Simulation summary

With PW91, we obtain for Ti$_3$HfO$_8$ [#6] (remark: doubtful: it includes the strain energy of another functional's geometry) an E$_{form}$ of -3.22 eV per atom. With PBE, we obtain for GeNbSi9W4 [I4mm, #107] an E$_{form}$ of -0.32 eV per atom. Calculations on Co$_3$K$_2$Rb$_2$O$_5$ [#2] with PBE+U yield an E$_{form}$ of -1.35 eV per atom. Calculations on Pb2ZrTiO6 [P4/mmm] (started as Cmmm) with MACE-MPA-0 (machine-learned potential) yield an E$_{form}$ of -2.47 eV per atom.